Relaxed structures from a DFT study of one Pb atom on free-standing monolayer 1H-MoS2 with Re in place of one Mo

They can include metastable forms and reference structures, such as a clean host or a free molecule. Learned potentials proposed many of the starting structures, and made any amorphous part.

A slab (Mo26PbReS54, net moment 1 μB), relaxed in r2SCAN+rVV10:
82
Lattice="14.2758 8.2421 0 -14.2758 8.2421 0 0 0 17" pbc="T T F"
S -1.593 4.568 5.648
S 1.588 4.568 5.648
S -11.089 10.057 5.643
S 11.085 10.057 5.644
S -0.002 1.796 5.678
S -4.765 4.566 5.659
S 4.76 4.566 5.659
S -9.522 7.311 5.66
S -6.35 7.31 5.66
S -3.177 7.31 5.659
S -0.002 7.306 5.663
S 3.172 7.31 5.659
S 6.345 7.31 5.66
S 9.517 7.311 5.66
S -7.927 10.056 5.66
S -4.76 10.056 5.661
S -1.591 10.051 5.662
S 1.587 10.051 5.662
S 4.755 10.056 5.661
S 7.922 10.056 5.66
S -6.344 12.804 5.661
S -3.173 12.8 5.66
S -0.002 12.792 5.657
S 3.169 12.8 5.66
S 6.34 12.804 5.662
S -1.579 15.55 5.666
S 1.575 15.55 5.666
Mo -1.623 2.743 7.196
Mo 1.618 2.743 7.196
Mo -6.35 5.479 7.215
Mo -3.174 5.48 7.212
Mo -0.002 5.467 7.212
Mo 3.169 5.48 7.212
Mo 6.345 5.479 7.215
Mo -11.105 8.237 7.209
Mo -7.935 8.225 7.215
Mo -4.762 8.224 7.216
Mo -1.591 8.221 7.216
Mo 1.586 8.221 7.216
Mo 4.758 8.224 7.216
Mo 7.931 8.225 7.215
Mo 11.1 8.237 7.209
Mo -9.515 10.973 7.212
Mo -6.344 10.973 7.216
Mo -3.176 10.971 7.216
Mo -0.002 10.964 7.215
Mo 3.171 10.971 7.216
Mo 6.34 10.973 7.216
Mo 9.51 10.973 7.212
Mo -4.756 13.72 7.215
Mo -1.586 13.703 7.214
Mo 1.581 13.703 7.214
Mo 4.752 13.721 7.215
Re -0.002 16.445 7.196
S -0.002 1.8 8.73
S -1.569 15.56 8.749
S 1.564 15.561 8.749
S -4.763 4.565 8.767
S -1.591 4.554 8.768
S 1.587 4.554 8.768
S 4.758 4.565 8.767
S -9.527 7.314 8.768
S -6.351 7.309 8.771
S -3.176 7.307 8.771
S -0.002 7.301 8.767
S 3.171 7.307 8.771
S 6.346 7.309 8.77
S 9.522 7.314 8.768
S -11.103 10.063 8.771
S -7.93 10.057 8.769
S -4.761 10.056 8.771
S -1.591 10.05 8.771
S 1.586 10.05 8.771
S 4.756 10.056 8.771
S 7.926 10.057 8.769
S 11.099 10.063 8.771
S -6.345 12.805 8.769
S -3.173 12.802 8.771
S -0.002 12.794 8.773
S 3.168 12.802 8.771
S 6.34 12.805 8.769
Pb 0 1.589 11.357

A slab (Mo26PbReS54, net moment 1 μB), relaxed in r2SCAN+rVV10:
82
Lattice="14.2758 8.2421 0 -14.2758 8.2421 0 0 0 17" pbc="T T F"
S -3.182 1.859 5.648
S 3.18 1.859 5.648
S -9.518 7.35 5.65
S 9.516 7.35 5.65
S -1.597 10.082 5.641
S 1.594 10.082 5.641
S -3.183 12.839 5.637
S -0.001 12.834 5.645
S 3.181 12.838 5.636
S -0.001 1.835 5.672
S -7.931 4.6 5.653
S -4.762 4.603 5.654
S -1.588 4.595 5.654
S 1.586 4.596 5.654
S 4.759 4.603 5.654
S 7.928 4.6 5.653
S -6.346 7.347 5.652
S -3.175 7.342 5.653
S -0.001 7.342 5.654
S 3.172 7.342 5.653
S 6.344 7.347 5.652
S -12.703 7.367 5.657
S 12.7 7.367 5.657
S -7.928 10.095 5.653
S -4.76 10.093 5.652
S 4.757 10.093 5.652
S 7.925 10.095 5.653
Re -0.001 0.014 7.203
Mo -4.765 2.77 7.208
Mo -1.602 2.768 7.208
Mo 1.6 2.768 7.208
Mo 4.762 2.77 7.208
Mo -9.521 5.516 7.204
Mo -6.347 5.518 7.208
Mo -3.172 5.514 7.209
Mo -0.001 5.509 7.209
Mo 3.17 5.514 7.209
Mo 6.345 5.518 7.208
Mo 9.519 5.516 7.204
Mo -11.096 8.276 7.203
Mo -7.932 8.262 7.207
Mo -4.76 8.262 7.208
Mo -1.59 8.26 7.206
Mo 1.587 8.26 7.206
Mo 4.757 8.262 7.208
Mo 7.93 8.262 7.207
Mo 11.094 8.276 7.203
Mo -6.344 11.01 7.207
Mo -3.172 11.013 7.202
Mo -0.001 10.981 7.188
Mo 3.169 11.013 7.202
Mo 6.341 11.01 7.207
Mo -1.607 13.758 7.183
Mo 1.604 13.758 7.183
S -0.001 1.829 8.742
S -12.704 7.348 8.74
S 12.701 7.348 8.74
S -0.001 12.838 8.738
S -3.182 1.855 8.766
S 3.179 1.854 8.766
S -7.935 4.601 8.76
S -4.763 4.603 8.764
S -1.588 4.595 8.764
S 1.586 4.595 8.764
S 4.76 4.603 8.764
S 7.933 4.601 8.76
S -9.52 7.349 8.76
S -6.347 7.348 8.763
S -3.173 7.345 8.763
S -0.001 7.345 8.76
S 3.171 7.345 8.763
S 6.345 7.348 8.763
S 9.518 7.349 8.761
S -7.927 10.094 8.762
S -4.755 10.097 8.761
S -1.585 10.093 8.758
S 1.583 10.093 8.758
S 4.752 10.097 8.761
S 7.924 10.094 8.762
S -3.167 12.846 8.758
S 3.164 12.846 8.758
Pb 0.006 13 11.364

A slab (Mo26PbReS54, net moment 1 μB), relaxed in r2SCAN+rVV10:
82
Lattice="14.2758 8.2421 0 -14.2758 8.2421 0 0 0 17" pbc="T T F"
S 9.504 7.304 5.648
S 11.089 10.064 5.643
S -3.181 12.791 5.648
S 0.002 12.784 5.643
S 0.001 1.801 5.666
S -4.767 4.561 5.66
S -1.592 4.553 5.659
S 1.585 4.557 5.659
S 4.757 4.561 5.661
S -9.52 7.306 5.659
S -6.35 7.304 5.661
S -3.177 7.3 5.66
S -0.004 7.301 5.661
S 3.168 7.303 5.661
S 6.338 7.304 5.659
S -4.764 10.049 5.659
S -1.593 10.045 5.659
S 1.584 10.045 5.659
S -11.099 10.057 5.656
S -7.93 10.051 5.661
S 4.751 10.053 5.66
S 7.92 10.052 5.659
S -6.347 12.8 5.663
S 3.164 12.8 5.659
S 6.338 12.8 5.661
S -1.576 15.555 5.678
S 1.578 15.554 5.666
Mo -1.602 2.72 7.209
Mo 1.596 2.73 7.213
Mo -6.352 5.474 7.216
Mo -3.176 5.47 7.215
Mo -0.004 5.467 7.215
Mo 3.167 5.473 7.216
Mo 6.342 5.476 7.215
Mo -11.096 8.23 7.213
Mo -7.935 8.219 7.216
Mo -4.762 8.218 7.216
Mo -1.591 8.216 7.214
Mo 1.582 8.217 7.216
Mo 4.753 8.221 7.216
Mo 7.924 8.217 7.212
Mo 11.07 8.243 7.196
Mo -9.515 10.971 7.215
Mo -6.345 10.966 7.215
Mo -3.181 10.966 7.212
Mo -0.004 10.962 7.212
Mo 3.166 10.968 7.215
Mo 6.336 10.968 7.215
Mo 9.509 10.97 7.212
Mo -4.755 13.719 7.212
Mo -1.585 13.678 7.196
Mo 1.571 13.707 7.209
Mo 4.75 13.718 7.215
Re 0.014 16.472 7.196
S -0.003 1.787 8.748
S -1.579 15.553 8.731
S 1.563 15.558 8.748
S -1.591 4.547 8.768
S -4.766 4.559 8.769
S 1.583 4.555 8.771
S 4.758 4.561 8.77
S -9.522 7.306 8.771
S -6.35 7.304 8.771
S -3.176 7.3 8.77
S -0.005 7.301 8.769
S 3.168 7.303 8.771
S 6.341 7.306 8.771
S 9.517 7.31 8.768
S -1.593 10.047 8.767
S 1.582 10.048 8.769
S 11.092 10.05 8.771
S -11.1 10.056 8.772
S -7.93 10.052 8.77
S -4.761 10.051 8.77
S 4.752 10.054 8.77
S 7.922 10.051 8.767
S -6.344 12.802 8.767
S -3.17 12.799 8.768
S -0.009 12.793 8.771
S 3.16 12.802 8.768
S 6.337 12.799 8.769
Pb -1.39 15.67 11.357

A slab (Mo26PbReS54, net moment 1 μB), relaxed in r2SCAN+rVV10:
82
Lattice="14.2758 8.2421 0 -14.2758 8.2421 0 0 0 17" pbc="T T F"
S -12.51 7.418 5.849
S 6.365 7.312 7.439
S 4.748 4.546 7.469
S -4.75 4.557 7.459
S -1.563 4.557 7.482
S 1.588 4.55 7.505
S -6.389 7.317 7.503
S -3.186 7.312 7.474
S 0.007 7.326 7.503
S 3.169 7.322 7.481
S 9.594 7.309 7.481
S -7.956 10.026 7.51
S 11.155 10.041 7.493
S -4.759 10.054 7.494
S 4.727 10.095 7.511
S 7.945 10.06 7.45
S -6.337 12.788 7.461
S -3.146 12.807 7.546
S 6.333 12.823 7.521
S 0.039 1.753 7.622
S -11.148 9.997 7.591
S -1.573 10.053 7.553
S 1.583 10.096 7.593
S -1.342 15.511 7.608
S -9.635 7.317 7.665
S -0.056 12.738 7.655
S 3.108 12.939 7.688
Mo 1.147 14.781 7.686
Mo -6.313 5.471 9.04
Mo -3.17 5.475 9.02
Mo 0.004 5.493 9.048
Mo 3.183 5.49 9.033
Mo 6.353 5.481 9.002
Mo -4.775 8.215 9.042
Mo 4.791 8.216 9.015
Mo 7.962 8.223 8.997
Mo -6.358 10.969 9.039
Mo 6.377 10.961 9.038
Mo 9.537 10.962 9.014
Mo -4.775 13.715 9.037
Mo 4.763 2.749 9.067
Mo -1.585 2.765 9.08
Mo 1.586 2.772 9.124
Mo -7.948 8.226 9.107
Mo -1.615 8.197 9.059
Mo 1.599 8.221 9.076
Mo 11.162 8.228 9.073
Mo -3.195 10.958 9.082
Mo -9.436 5.454 9.176
Mo -0.027 10.87 9.206
Mo 3.188 10.934 9.161
Mo -1.648 13.693 9.197
Re -0.019 0.106 9.311
Mo -11.159 8.305 9.27
Pb 1.578 13.809 10.207
S -7.796 4.514 10.635
S -4.73 4.542 10.578
S -1.597 4.61 10.604
S 1.601 4.633 10.622
S 4.782 4.602 10.587
S 7.905 4.567 10.58
S -6.33 7.293 10.616
S -3.203 7.28 10.596
S -0.007 7.301 10.613
S 3.217 7.304 10.592
S 6.383 7.303 10.555
S 9.522 7.322 10.577
S -4.796 10.037 10.608
S 4.84 9.981 10.616
S 7.965 10.032 10.57
S -7.925 10.08 10.625
S 11.093 10.067 10.605
S -0.036 2.005 10.735
S 3.215 1.956 10.702
S -9.502 7.319 10.72
S 12.656 7.333 10.721
S -1.676 9.951 10.674
S 1.615 9.991 10.692
S -3.3 12.781 10.654
S -0.417 12.531 11.006
S 3.59 12.571 10.967
S -12.744 7.916 11.151

A slab (Mo26PbReS54, net moment 1 μB), relaxed in r2SCAN+rVV10:
82
Lattice="14.2758 8.2421 0 -14.2758 8.2421 0 0 0 17" pbc="T T F"
S -12.778 7.452 5.807
S -3.194 7.322 7.447
S -1.583 4.544 7.466
S 1.575 4.54 7.506
S 4.739 4.538 7.494
S -4.779 4.557 7.46
S -6.425 7.321 7.487
S -0.006 7.323 7.481
S 3.163 7.307 7.494
S 6.367 7.291 7.47
S 9.57 7.306 7.518
S -7.985 10.036 7.511
S 4.752 10.034 7.53
S 7.932 10.048 7.483
S 11.12 10.034 7.509
S -4.76 10.075 7.479
S -1.552 10.112 7.528
S -6.335 12.792 7.48
S 6.31 12.807 7.534
S 0.038 1.708 7.622
S -9.767 7.257 7.602
S -11.15 9.998 7.627
S 1.58 10.087 7.586
S 3.234 12.728 7.608
S -3.112 12.848 7.564
Mo 1.986 14.753 7.646
S -1.462 15.572 7.689
S 0.146 12.986 7.785
Mo -6.345 5.479 9.035
Mo -3.186 5.484 9.002
Mo -0.019 5.488 9.032
Mo 3.163 5.48 9.048
Mo 6.348 5.465 9.029
Mo -4.788 8.225 9.011
Mo -1.618 8.223 9.025
Mo 4.79 8.183 9.043
Mo 7.945 8.213 9.04
Mo -6.364 10.959 9.036
Mo 9.518 10.975 9.034
Mo 4.749 2.748 9.097
Mo -1.601 2.753 9.068
Mo 1.567 2.766 9.129
Mo -7.997 8.221 9.083
Mo 1.573 8.213 9.068
Mo 11.113 8.245 9.122
Mo -3.183 10.977 9.068
Mo 6.364 10.951 9.066
Mo -4.773 13.708 9.067
Mo -0.006 10.941 9.174
Mo 3.208 10.851 9.181
Mo 4.804 13.682 9.179
Mo -1.645 13.76 9.239
Re -0.015 0.047 9.307
Mo -11.137 8.315 9.32
Pb 1.648 13.869 10.281
S -3.199 1.863 10.63
S -7.829 4.53 10.644
S -4.748 4.574 10.575
S -1.617 4.605 10.587
S 1.56 4.63 10.623
S 4.764 4.601 10.61
S -6.356 7.321 10.587
S -3.209 7.303 10.563
S -0.042 7.303 10.592
S 3.181 7.293 10.604
S 6.372 7.276 10.593
S 9.493 7.303 10.626
S -4.785 10.034 10.588
S -1.651 9.987 10.637
S 7.958 10.039 10.6
S -7.93 10.054 10.622
S -6.371 12.782 10.597
S -0.067 1.95 10.698
S -9.496 7.309 10.734
S 4.853 9.933 10.653
S 1.573 9.981 10.682
S -3.282 12.772 10.678
S 3.177 1.999 10.751
S 12.635 7.363 10.753
S 3.579 12.471 10.987
S -0.351 12.588 10.981
S -12.763 7.928 11.193

A slab (Mo26PbReS54, net moment 1 μB), relaxed in r2SCAN+rVV10:
82
Lattice="14.2758 8.2421 0 -14.2758 8.2421 0 0 0 17" pbc="T T F"
S 1.55 12.848 5.265
Mo 1.574 12.6 7.361
Pb 1.591 15.442 7.872
S -0.416 12.769 8.393
S 3.588 12.773 8.362
S -0.041 1.861 8.503
S 3.218 1.885 8.5
S -9.384 7.412 8.487
S 12.557 7.405 8.492
S 1.58 10.26 8.533
S -3.192 1.909 8.584
S -7.765 4.622 8.569
S -4.708 4.631 8.603
S -1.577 4.643 8.571
S 1.585 4.622 8.552
S 7.882 4.632 8.605
S 4.753 4.651 8.571
S -6.289 7.381 8.605
S -3.173 7.365 8.603
S 0.006 7.395 8.568
S 3.165 7.395 8.566
S 6.348 7.369 8.6
S 9.464 7.381 8.603
S -4.794 10.117 8.604
S -1.675 10.082 8.568
S 4.85 10.081 8.555
S 7.969 10.117 8.599
S -7.913 10.153 8.589
S -3.336 12.863 8.575
Mo -10.952 8.282 10.017
Re 14.089 8.29 10.007
Mo 1.584 2.739 10.058
Mo -1.575 2.808 10.117
Mo 4.752 2.821 10.119
Mo 0.013 5.548 10.116
Mo -9.368 5.603 10.059
Mo 3.16 5.55 10.116
Mo -7.89 8.31 10.135
Mo -1.587 8.281 10.14
Mo 1.587 8.344 10.105
Mo 4.759 8.284 10.134
Mo 11.063 8.31 10.136
Mo -3.222 11.035 10.146
Mo 6.395 11.035 10.137
Mo -0.144 11.068 10.116
Mo 3.315 11.068 10.096
Mo -1.741 13.85 10.068
Mo -4.74 2.809 10.164
Mo -6.269 5.548 10.167
Mo -3.138 5.539 10.162
Mo 6.313 5.547 10.162
Mo 9.443 5.55 10.168
Mo -4.744 8.296 10.17
Mo 7.919 8.299 10.167
Mo -6.363 11.052 10.167
S 1.555 15.13 10.588
S 3.209 12.908 11.441
S -0.077 12.888 11.505
S 0.024 1.787 11.607
S 1.586 4.569 11.642
S -11.121 10.055 11.622
S 1.588 10.242 11.618
S -3.144 1.897 11.698
S -7.885 4.642 11.691
S -4.71 4.629 11.735
S -1.535 4.62 11.698
S 4.711 4.63 11.7
S 7.882 4.633 11.735
S -9.503 7.37 11.656
S -6.327 7.387 11.722
S -3.147 7.373 11.719
S 0.04 7.396 11.672
S 3.136 7.399 11.67
S 6.32 7.381 11.717
S 9.499 7.39 11.722
S 12.681 7.372 11.651
S -7.96 10.138 11.698
S -4.778 10.13 11.726
S -1.624 10.111 11.693
S 4.791 10.119 11.683
S 7.948 10.133 11.722
S -3.221 12.887 11.696
